First-principles data

The etch step (*O)3SiCl + HF(g) + H2O(g) → (*O)2SiClF + *OH + H2O(g) (HF breaking the Si-O back bond, with H2O as the proton's relay) on OH-terminated SiO₂(101) (α-cristobalite, single silanols, 4.9 OH nm⁻²) (1.63 nm² cell) was studied in rev-vdW-DF2//r2SCAN+rVV10 (remark: r2SCAN+rVV10 missed its lab check on barriers; a higher saddle may lie on the way; a lower path may exist), where its ΔE‡ relative to the adsorbed reactants equals 1.58 eV, its ETS (relative to separated reactants) equals 0.26 eV and its energy barrier for the back reaction from the adsorbed product complex equals 0.42 eV. The reaction Zr(NMe2)4 → Zr(NMe2)3* + NMe2* (Zr(NMe2)4 = tetrakis(dimethylamido)zirconium) on a-Al₂O₃ (7.2 OH/nm²) (1.11 nm² cell) was studied in r2SCAN+rVV10 (remark: this method missed its lab check on barriers; crowded by its periodic images; includes a surface proton's move; one patch of a glass that a learned potential made; other bonds change too; the saddle may be that of another motion; the slab has a lower form), where its transition-state energy relative to the adsorbed state equals 1.11 eV. The reaction H(g) + Cl* → HCl(g) (abstraction by a radical) at a surface Si atom on Cl-covered pseudomorphic Si₀.₅Ge₀.₅(001)-2×1 with the in-plane lattice of Si, film strain −2.0% (2.36 nm² cell) was studied in rev-vdW-DF2//r2SCAN+rVV10 (remark: r2SCAN+rVV10 missed its lab check on barriers; one random arrangement of the alloy), where its forward reaction barrier from the adsorbed state equals 0.12 eV, its TS energy vs. separated reactants equals 0.08 eV, its reverse barrier height with respect to the products in their adsorbed state equals 0.86 eV and its Ea,overall incl. desorption (largest energy increase from any state to a later one) equals 0.28 eV. Within HSE06-D3(BJ)//r2SCAN+rVV10, the reaction H* + H* → H2(g) (recombinative desorption) at two bonded surface atoms (Ga-H and As-H) on otherwise clean GaAs(111)A-2×2 (1.66 nm² cell) (remark: r2SCAN+rVV10 missed its lab check on barriers; a higher saddle may lie on the way) is found to have a barrier height of 1.37 eV and a reverse barrier height with respect to the products in their adsorbed state of 1.51 eV. The reaction C2H3O2* + H2 → AcOH + H* at a full inhibitor layer of acetic acid (bound by AcOH + OH* → C2H3O2* + H2O; 3.9 per nm²) on amorphous Ta2O5 with 4.7 OH per nm² (1.27 nm² cell) was studied in HSE06-D3(BJ)//r2SCAN+rVV10 (remark: r2SCAN+rVV10 missed its lab check on layers' densities and losses; one patch of a glass that a learned potential made; the reference surface relaxed to a lower form; the slab has a lower form), where its transition-state energy relative to the adsorbed state equals 0.83 eV, its apparent activation energy relative to the separated reactants equals 0.72 eV, its energy change of reaction from isolated reactants to adsorbed products equals 0.69 eV, its overall reaction energy, separated reactants to separated products equals 1.74 eV and its byproduct desorption energy, E_des equals 1.05 eV. Within HSE06-D3(BJ)//r2SCAN+rVV10, the etch step H2O2(g) → H2O (near the surface, with no covalent bond to it) + O (on the site's own Si and its neighbour Si), with the surface's Si-Si parted (the first reaction of H2O2 near the Si-H end group's bond of (*Si)2(*SiH)SiH) on Si(100)-(2×1):H with one H on each dimer atom (1.18 nm² cell) (remark: r2SCAN+rVV10 missed its lab check on barriers; another bond may react more easily) is found to have an intrinsic barrier from the adsorbed state of 1.22 eV, an ETS relative to the separated reactants of 0.95 eV, a barrier height for the reverse reaction of 6.19 eV and a largest cumulative energy rise between any state and a later one on the reaction pathway of 1.22 eV. The reaction Si-N + H2O → Si-OH + H-N of one molecule with one Si-N bond in Si₄₄N₆₂H₂₆ model of a-SiN:H with 20% hydrogen content (at the bond with the lowest transition state found) was studied in rev-vdW-DF2 on r2SCAN+rVV10 geometries (remark: barely checked against measurements; the glass is a bond-switching model; probably about 0.2 eV too low, to judge by coupled cluster on molecules), where its activation energy relative to the molecule's lowest-energy state next to the bond equals 0.71 eV. The reaction H2(g) + CH3* → H* + CH4(g) (exchange with a surface group; the molecule's H atom bonds to the surface group's C atom, and the rest of the molecule stays on the surface) at a surface In atom on H-precovered InN(0001), reaction site excepted (H on three top atoms in four, a neighbouring In bears H, 1.30 nm² cell) was studied in RPBE//r2SCAN+rVV10 (remark: not checked against measurements), where its forward reaction barrier from the adsorbed state equals 1.06 eV, its TS energy vs. separated reactants equals 1.09 eV, its reverse barrier height with respect to the products in their adsorbed state equals 1.39 eV and its Ea,overall incl. desorption (largest energy increase from any state to a later one) equals 1.09 eV. The etch step CF4(g) → CF2 (on 1 N) + 2 F (each on 1 Si) (CF4 breaking its C-F bond) on clean β-Si₃N₄(0001) (1.50 nm² cell) was studied in HSE06-D3(BJ)//r2SCAN+rVV10 (remark: not checked against measurements; the surface is metastable, as it has a lower form), where its intrinsic barrier from the adsorbed state equals 0.95 eV, its ETS relative to the separated reactants equals 0.68 eV, its barrier height for the reverse reaction equals 5.35 eV and its largest cumulative energy rise between any state and a later one on the reaction pathway equals 0.95 eV. Within r2SCAN+rVV10, the reaction [C6H6N]* + Mo(C6H6)2 → [C6H6N]Mo(C6H6)* + C6H6 at a full inhibitor layer of aniline (bound by aniline → C6H6N* + ½ H2; 4.5 per nm²), less one molecule per cell, on bare TiN(100) (1.78 nm² cell) (remark: not checked against measurements; an unconfirmed saddle; other bonds change too) is found to have a transition-state energy relative to the adsorbed state of 2.06 eV. Within r2SCAN+rVV10, the etch step HF(g) → F (on 1 Zr) + H (on 1 N) (HF splitting its H-F bond, starting over Zr and N) on clean ZrN(100) surface (1.36 nm² cell) (remark: not checked against measurements; no saddle was found) is found to have a forward activation energy, relative to the initial state (IS) of 0.00 eV. The reaction O-HfBr3* + H2O → O-HfBr2(OH)* + HBr (co-reactant's ligand exchange; following O-H* + HfBr4 → O-HfBr3* + HBr; the grafted Hf is bonded to two O and one OH of the surface) on hydroxylated m-HfO₂(1̄11) (2.3 terminal OH nm⁻², 2.3 bridging OH nm⁻²) (1.31 nm² cell) was studied in r2SCAN+rVV10 (remark: this method missed its lab check on barriers; a higher saddle may lie on the way; a lower path may exist; other bonds change too; the barrier may be largely the molecule's release from another site), where its forward reaction barrier from the adsorbed state equals 1.65 eV, its TS energy vs. separated reactants equals -0.09 eV, its activation energy of the reverse reaction starting from an intermediate equals 0.66 eV and its Ea,overall incl. desorption (largest energy increase from any state to a later one) equals 1.95 eV. The reaction O-H* + MoOF4 → O-MoOF3* + HF on amorphous WO₃ slab with a surface OH density of 4.1 per nm², modeling the native oxide on tungsten (1.46 nm² cell) was studied in r2SCAN+rVV10 (remark: this method missed its lab check on barriers; an unconfirmed saddle; one patch of a glass that a learned potential made), where its transition-state energy relative to the adsorbed state equals 0.40 eV and its apparent activation energy relative to the separated reactants equals -0.65 eV. Within HSE06-D3(BJ)//r2SCAN+rVV10 with a ωB97M-V cluster correction, the etch step (*Ge)2(*GeH)GeH + H2O(g) + NH3(g) → (*Ge)2(*GeH)Ge(OH) + H2(g) + NH3(g) (H2O replacing H, with NH3 as the proton's relay) on H-terminated Ge(100)-(2×1) (one H per dimer atom) (1.28 nm² cell) (remark: r2SCAN+rVV10 missed its lab check on barriers) is found to have a ΔE‡ relative to the adsorbed reactants of 1.76 eV, an ETS (relative to separated reactants) of 1.10 eV, an energy barrier for the back reaction from the adsorbed product complex of 1.48 eV and an effective activation energy Ea,eff (largest rise from any state to any subsequent state, desorption included) of 1.76 eV. Within r2SCAN+rVV10, the reaction GeH4(g) → GeH3* + H* (dissociative adsorption; GeH3 goes to the Ga atom and H to the N atom) at two bonded surface atoms (bare Ga and bare N) on clean GaN(11-20) (1.14 nm² cell) (remark: this method missed its lab check on barriers) is found to have a barrier height ΔE‡ referenced to the adsorbed reactant state of 0.70 eV, an energy of the transition state with respect to the infinitely separated reactants of 0.14 eV, a reverse activation barrier Ea,r of 1.89 eV and an overall barrier Eb (biggest climb from any state to a downstream state in the energy diagram) of 0.70 eV. The reaction WF5* → WF4* + F* (further dissociation; following WF6 → WF5* + F*; the grafted W is bonded to three Ru of the surface) on bare Ru(0001) surface (1.01 nm² cell) was studied in RPBE//r2SCAN+rVV10 (remark: not checked against measurements), where its barrier height equals -0.06 eV, its reverse activation barrier Ea(rev) equals 0.42 eV and its max(Ej − Ei) over all states i and later states j of the reaction path equals 0.00 eV. The reaction AcOH → C2H3O2* + H* (by C-H scission; AcOH = acetic acid) on bare Pt(111) (1.07 nm² cell) was studied in rev-vdW-DF2//r2SCAN+rVV10 (remark: r2SCAN+rVV10 missed its lab check on barriers; its electronic state is in doubt), where its transition-state energy relative to the adsorbed state equals 1.07 eV and its apparent activation energy relative to the separated reactants equals 0.42 eV. Within rev-vdW-DF2//r2SCAN+rVV10, the reaction phenol → OPh* + H* (by O-H scission) on bare Mo(110) surface (1.12 nm² cell) (remark: r2SCAN+rVV10 missed its lab check on barriers) is found to have a transition-state energy relative to the adsorbed state of 0.33 eV and an apparent activation energy relative to the separated reactants of -2.35 eV. Within ωB97M-V//r2SCAN+rVV10, the reaction CH3(g) + H* → CH4(g) (abstraction by a radical) at a surface Si atom on H-terminated 4H-SiC(0001) (0.98 nm² cell) (remark: r2SCAN+rVV10 missed its lab check on barriers) is found to have a forward reaction barrier from the adsorbed state of 0.28 eV, a TS energy vs. separated reactants of 0.18 eV, a reverse barrier height with respect to the products in their adsorbed state of 0.98 eV and an Ea,overall incl. desorption (largest energy increase from any state to a later one) of 0.28 eV. Within rev-vdW-DF2//r2SCAN+rVV10, the reaction MoCl5 → MoCl4* + Cl* at a full inhibitor layer of C6H6 (bound by C6H6 → C6H5* + ½ H2; 2.7 per nm²), less one molecule per cell, on bare W(110) (1.48 nm² cell) (remark: not checked against measurements; from a constrained structure, not a true saddle; its electronic state is in doubt) is found to have a transition-state energy relative to the adsorbed state of 0.28 eV. Within HSE06-D3(BJ)//r2SCAN+rVV10, the reaction Si2H6(g) → Si2H5* + H* (dissociative adsorption) at the two atoms of one dimer (bare Si and bare Si) on clean Si0.25Ge0.75(001)-2×1, strained to the lattice of Si (−3.0%) (2.36 nm² cell) (remark: r2SCAN+rVV10 missed its lab check on barriers; one random arrangement of the alloy) is found to have a forward reaction barrier from the adsorbed state of 0.34 eV, a TS energy vs. separated reactants of -0.51 eV, a reverse activation barrier Ea(rev) of 2.13 eV and a max(Ej − Ei) over all states i and later states j of the reaction path of 0.34 eV. Within rev-vdW-DF2//r2SCAN+rVV10, the reaction O-GaMe2* + H2O → O-GaMe(OH)* + CH4 (co-reactant's ligand exchange; following O-H* + GaMe3 → O-GaMe2* + CH4; the grafted Ga is bonded to one O and one OH of the surface) on hydroxylated wurtzite ZnO(0001), with 5.6 bridging OH per nm² (1.08 nm² cell) (remark: r2SCAN+rVV10 missed its lab check on barriers; the barrier may be largely the molecule's release from another site; the polar slab has an unscreened field) is found to have a forward reaction barrier from the adsorbed state of 1.18 eV, a TS energy vs. separated reactants of 0.04 eV, a reverse barrier height with respect to the products in their adsorbed state of 1.49 eV and an Ea,overall incl. desorption (largest energy increase from any state to a later one) of 1.18 eV. Within rev-vdW-DF2//r2SCAN+rVV10, the etch step CH3Cl(g) → CH3 (on 3 Cu) + Cl (on 3 Cu) (CH3Cl breaking its C-Cl bond) on bare Cu(111) surface (0.88 nm² cell) (remark: not checked against measurements) is found to have an intrinsic barrier from the adsorbed state of 0.76 eV, an ETS relative to the separated reactants of 0.46 eV, a barrier height for the reverse reaction of 1.56 eV and a largest cumulative energy rise between any state and a later one on the reaction pathway of 0.76 eV. Within rev-vdW-DF2//r2SCAN+rVV10, the reaction BuPO3H2 → O2P(OH)Bu* + H* (by O-H scission; BuPO3H2 = butylphosphonic acid) on hydroxylated m-ZrO₂(1̄11) with 4.5 bridging OH/nm² (1.33 nm² cell) (remark: r2SCAN+rVV10 missed its lab check on barriers; a lower path may exist; includes a rearrangement of the surface) is found to have a transition-state energy relative to the adsorbed state of 0.01 eV.